Computed values

crystal, case, theory, remark, result
amorphous Ga-Zn mixed oxide with a molar Ga-to-Zn ratio of 1:1, "O atom (bonded to 1 Ga and 2 Zn at 1.83 to 1.99 Å) (the higher in coupling of 2 such), melt-quench model no. 7, without defects", LAK on r2SCAN geometries, such values missed their lab check; a learned potential made the glass, ¹⁷O quadrupolar coupling constant C_Q 3.74 MHz
amorphous Ga-Zn mixed oxide with a molar Ga-to-Zn ratio of 5:1, "O atom (bonded to 2 Ga and 1 Zn; 3.38 Å from the defect) at interstitial H (charge +1; as a hydroxyl; nearest metals Ga at 2.3 Å, Ga at 2.4 Å, Ga at 2.7 Å, Ga at 2.9 Å and Ga at 3.0 Å)", LAK on r2SCAN geometries, "such values missed their lab check; a learned potential made the glass; the sign means little, as η is near 1", ¹⁷O quadrupolar coupling constant C_Q -4.53 MHz
amorphous In-Zn mixed oxide with a molar In-to-Zn ratio of 2:1, "O atom (bonded to 4 In at 2.12 to 2.38 Å), melt-quench model no. 5, without defects", LAK on r2SCAN geometries, such values missed their lab check; a learned potential made the glass, ¹⁷O quadrupolar coupling constant C_Q 2.39 MHz
"amorphous mixed oxide of indium, gallium and zinc in the atomic proportions 1:4:1", "O atom (bonded to 3 Ga; 3.29 Å from the defect) at an O vacancy (charge 0; the missing O was bonded to 1 In, 1 Ga and 1 Zn; nearest metals Ga at 1.5 Å, In at 1.6 Å, Zn at 2.2 Å, Ga at 3.3 Å and Ga at 3.6 Å)", HSE06 on r2SCAN geometries, such values missed their lab check; a learned potential made the glass, ¹⁷O quadrupolar coupling constant C_Q 4.50 MHz
amorphous In-Zn mixed oxide with a molar In-to-Zn ratio of 5:1, "O atom (bonded to 3 In and 1 Zn; 3.74 Å from the defect) at interstitial H (charge -1; as H on metal; nearest metals In at 1.9 Å, In at 1.9 Å, In at 3.1 Å, In at 3.3 Å and Zn at 3.4 Å)", r²SCAN, such values missed their lab check; a learned potential made the glass; usually not the lowest form at this charge, ¹⁷O quadrupolar coupling constant C_Q 3.04 MHz; η (EFG) 0.56
amorphous Ga2O3, "O atom (bonded to 3 Ga; 3.45 Å from the defect) (the higher in coupling of 2 such) at an O vacancy with one H 2.4 Å away (charge -1; as H on metal; the missing O was bonded to 4 Ga; the metals nearest to the vacant site are Ga at 1.2 Å, Ga at 1.5 Å, Ga at 3.2 Å, Ga at 3.4 Å and Ga at 3.4 Å)", LAK on r2SCAN geometries, such values missed their lab check; a learned potential made the glass; metals trap two of the electrons, ¹⁷O quadrupolar coupling constant C_Q 4.54 MHz
amorphous In-Ga-Zn oxide (In:Ga:Zn = 2:1:2), "O atom (bonded to 3 In and 1 Zn at 2.09 to 2.49 Å), defect-free, quenched sample 6", r2SCAN with semicore states, such values missed their lab check; a learned potential made the glass, ¹⁷O quadrupolar coupling constant C_Q 4.75 MHz
"amorphous mixed oxide of indium, gallium and zinc in the atomic proportions 5:1:3", "O atom (bonded to 3 In and 1 Zn; 2.76 Å from the defect) at an O vacancy with one H 2.5 Å away (charge -1; as H on metal; the missing O was bonded to 3 In and 1 Zn; the metals nearest to the vacant site are In at 1.6 Å, In at 1.8 Å, Zn at 2.7 Å, In at 2.7 Å and In at 3.3 Å)", LAK on r2SCAN geometries, "such values missed their lab check; a learned potential made the glass; metals trap two of the electrons, and in HSE06 such forms are almost never as stable as charge +1", ¹⁷O quadrupolar coupling constant C_Q 2.38 MHz